First-principles data

With AM05, we obtain for CaSc2O4 in Fd-3m a mean electronic relative permittivity of 4.090, a long-wavelength refractive index (mean over directions) of 2.022 and a birefringence (extraordinary less ordinary index) of 0.000.
With CAM-B3LYP+SOC, we obtain for Ti2LaKO6 in C2/m (+2% [010] uniaxial strain, lateral dimensions fixed) a calculated band gap of 8.25 eV.
With r2SCAN+rVV10, we obtain for FeRuHfGe in F-43m a volume of 14.0 Å³ per atom.
Measurements on Nb2O5 (orthorhombic, Pbam) find a band gap of 3.5 eV. With HSE06, we obtain for Nb2O5 in C2/m a calculated smallest direct gap of 4.148 eV.
Calculations on Si6C4SnGe in Cm with r2SCAN yield a density of states within about 0.4 eV of the Fermi level of 0.101 states/eV per atom, a highest zone-centre vibration of the computed cell of 865.3 cm⁻¹ and an energy of mixing from Si3C2Sn and Si3C2Ge in the P3m1 structure of 3.491 meV/atom.
With rVV10, we obtain for Ca3Sb2S4Te2 in R-3m a bulk modulus of 43 GPa.
With PET-MAD-S 1.6 (machine-learned potential), we obtain for Al2B3N5 in I-4m2 (-1% (100) biaxial strain) an energy relative to the unstrained cell of 3.661 meV/atom and a mean in-plane stress, positive in tension of -7.850 GPa.
Calculations on Bi3Al2Ga3Sb2 in C2 (+0.8% (001) biaxial strain) with r2SCAN yield a volume of 31.2 Å³ per atom.